DFT results

AgZn₂GaSe₄ (space group I4̄2m), +1.2% uniaxial strain parallel to [110] by r²SCAN => total energy per atom referenced to zero strain 0.708 meV/atom, σ (uniaxial, tension positive) 0.792 GPa
MgMoN2 (space group P63/mmc), -1.5% biaxial strain in the (10-10) plane by rSCAN => total energy per atom referenced to zero strain 8.561 meV/atom, half-trace of the in-plane stress tensor (compression negative) -9.636 GPa
body-centered cubic Ta, +2.25% [110]/[001] shear strain by PET-MAD-S 1.6 (machine-learned potential) => total energy per atom referenced to zero strain 1.167 meV/atom, shear stress 1.012 GPa
Ga₂O₃ (space group Pbcn), +2% (100) biaxial strain by GGA-PBEsol => total energy per atom referenced to zero strain 7.393 meV/atom, half-trace of the in-plane stress tensor (compression negative) 6.120 GPa
In₅NP₄ (space group R3m), +3% uniaxial strain parallel to [0001] by GGA-PBEsol => total energy per atom referenced to zero strain 7.430 meV/atom, σ (uniaxial, tension positive) 3.468 GPa
ordered Ca₂AsBr₀.₅I₀.₅ (space group R3̄m), +3% [112̄0]/[11̄00] shear strain by GGA-PBEsol => total energy per atom referenced to zero strain 1.972 meV/atom, shear stress 0.737 GPa
ordered Cd₀.₇₅Zn₀.₂₅Se₀.₇₅Te₀.₂₅ (space group Pm), -0.8% (010) biaxial strain by Stillinger-Weber (force field) => total energy per atom referenced to zero strain 1.174 meV/atom, half-trace of the in-plane stress tensor (compression negative) -0.853 GPa
V3Cr2W7 (space group Immm), +1.2% biaxial strain in the (100) plane by PET-OMAD-S (machine-learned potential) => total energy per atom referenced to zero strain 4.567 meV/atom, half-trace of the in-plane stress tensor (compression negative) 4.233 GPa
Zn₆TiO₈ (space group Fm3̄m), +0.75% uniaxial strain parallel to [111] by r²SCAN => total energy per atom referenced to zero strain 0.360 meV/atom, σ (uniaxial, tension positive) 1.490 GPa
ZrTiPd (space group P4/nmm), -1.6% (001) biaxial strain by EAM (force field) (remark: doubtful: it relaxed to a cell whose proportions differ from the given one's by over 8%) => total energy per atom referenced to zero strain 0.975 meV/atom, half-trace of the in-plane stress tensor (compression negative) -0.476 GPa
pyrochlore Ca₂Ta₂O₇, -4.5% [111] uniaxial strain, lateral dimensions fixed by MS0 => total energy per atom referenced to zero strain 29.01 meV/atom, σ (uniaxial, tension positive) -15.77 GPa
wurtzite BP (space group P6₃mc), +1% (101̄0) biaxial strain by PBEsol+D3(BJ) => total energy per atom referenced to zero strain 3.200 meV/atom, half-trace of the in-plane stress tensor (compression negative) 4.369 GPa
Nb₄N₅ (space group I4/m), (001) in-plane biaxial strain of +1.6%, no out-of-plane cell relaxation by PET-MAD-S 1.6 (machine-learned potential) => total energy per atom referenced to zero strain 10.23 meV/atom, half-trace of the in-plane stress tensor (compression negative) 8.642 GPa
LaBiO2Se (space group P21/m), -1.5% uniaxial strain along [001] by GGA-PBEsol => total energy per atom referenced to zero strain 1.586 meV/atom, σ (uniaxial, tension positive) -1.628 GPa
Mg₂OS (space group Pmmn), +1.6% (001) biaxial strain by GGA-PBEsol => total energy per atom referenced to zero strain 3.905 meV/atom, half-trace of the in-plane stress tensor (compression negative) 3.037 GPa
CsKAg₂ZrS₄ (space group P2), -1.2% (010) biaxial strain by GGA-PBEsol => total energy per atom referenced to zero strain 1.482 meV/atom, half-trace of the in-plane stress tensor (compression negative) -0.755 GPa
Zn2SiO4 (space group I-42m), +1% uniaxial strain along [001] by mBEEF => total energy per atom referenced to zero strain 0.105 meV/atom, σ (uniaxial, tension positive) 0.436 GPa
ordered Ba₀.₂₅Sr₀.₅Ca₀.₂₅O (space group Cmmm), -1.6% (001) biaxial strain by PET-OMat-S (machine-learned potential) => total energy per atom referenced to zero strain 5.092 meV/atom, half-trace of the in-plane stress tensor (compression negative) -2.876 GPa
ordered CaMgAu₂Al₀.₅Ga₀.₅ (space group C222), (010) in-plane biaxial strain of -4.5%, no out-of-plane cell relaxation by GGA-PBEsol => total energy per atom referenced to zero strain 43.10 meV/atom, half-trace of the in-plane stress tensor (compression negative) -8.197 GPa
Zn2GeSiN4 (space group I-42m), -2% uniaxial strain along [001] by PET-OMat-S (machine-learned potential) => total energy per atom referenced to zero strain 2.579 meV/atom, σ (uniaxial, tension positive) -3.754 GPa
ZnInAsSe (space group R3m), -1% (0001) biaxial strain by PBEsol+D3 => total energy per atom referenced to zero strain 1.920 meV/atom, half-trace of the in-plane stress tensor (compression negative) -1.232 GPa
Ba₂PbSnSe₃S (space group Pm), +2% [001] uniaxial strain, lateral dimensions fixed by PET-OMat-S (machine-learned potential) => total energy per atom referenced to zero strain 1.474 meV/atom, σ (uniaxial, tension positive) 0.674 GPa
K2HgSnSe4 (space group I-42m), +1.5% biaxial strain in the (001) plane by GGA-PBEsol => total energy per atom referenced to zero strain 1.821 meV/atom, half-trace of the in-plane stress tensor (compression negative) 0.674 GPa
NaCaLuH6 (space group P-6), -1% biaxial strain in the (0001) plane by PET-OMat-S (machine-learned potential) => total energy per atom referenced to zero strain 0.769 meV/atom, half-trace of the in-plane stress tensor (compression negative) -1.137 GPa